Calculated properties

formula  symmetry  case  theory  remark  result
aluminum antimonide (AlSb)  F-43m, No. 216  substitutional As impurity at the Sb site, growth conditions chosen to minimise the dopant's formation energy, chemical potentials of -0.74 eV (As) and 0 eV (Sb) referenced to the elements  r2SCAN+rVV10 with HSE06 band edges  the defect may not keep this charge in a larger cell; not checked against measurements  formation energy (charge -1, Fermi level at VBM) 2.33 eV
sinoite (disilicon dinitride oxide)  -  interstitial W atom, optimal growth conditions for doping, W at 0 eV on a chemical-potential scale where the pure element is 0  r2SCAN with HSE06 band edges  a lower state may be missing; an unsure finite-size correction; not checked against measurements  formation energy (charge +4, Fermi level at VBM) 0.48 eV; formation energy (charge +3, Fermi level at VBM) 0.16 eV; formation energy (charge +2, Fermi level at VBM) 1.62 eV; formation energy (charge -3, Fermi level at VBM) 23.04 eV; formation energy (charge -4, Fermi level at VBM) 29.70 eV
tetragonal BaTiO3  P4mm  N on O's site, on the 2c site with 2 Ti neighbours at a mean 1.99 Å, in the growth that favours it most, with chemical potentials relative to the elements of -1.03 eV for N and -4.11 eV for O  r2SCAN with HSE06 band edges  the perfect host is probably unstable at 0 K; not checked against measurements  formation energy (charge +4, Fermi level at VBM) -2.83 eV; formation energy (charge +3, Fermi level at VBM) -1.76 eV; formation energy (charge +2, Fermi level at VBM) -0.58 eV; formation energy (charge +1, Fermi level at VBM) 0.82 eV; formation energy (charge 0, Fermi level at VBM) 2.09 eV; formation energy (charge -1, Fermi level at VBM) 3.58 eV
diamond cubic Si  Fd-3m  interstitial B, in the growth that favours it most, with chemical potentials relative to the elements of -0.06 eV for B  r2SCAN with HSE06 band edges  a lower state may be missing; the guest may have taken a host atom's site; not checked against measurements  formation energy (charge +1, Fermi level at VBM) 2.97 eV; defect formation energy with E_F halfway between the VBM and CBM 3.54 eV